First-principles data

Within r2SCAN meta-GGA, the (104) surface of MgNi2As2 (I4/mmm) (no spin) is found to have a surface energy per unit area of 0.4 J m⁻².